DFT results

Ru5Rh3 (space group Amm2) was studied in PBEsol, where its ρ(300 K) equals 9.8 uOhm cm.